Calculated properties

- dangling bond on a Ga atom bonded to three N, with H added, near the interface of Si3N4 on the polar orientations of GaN, 0.6 Å from the Si3N4/Ga-face GaN(0001) interface (interface 1), on the GaN side: HSE06 (remark: one site in one model; a lower structure may be missing; not checked against measurements) binding energy of H (positive for bound) referenced to the H interstitial 4.9 Å deep in GaN, EF at midgap of GaN 0.26 eV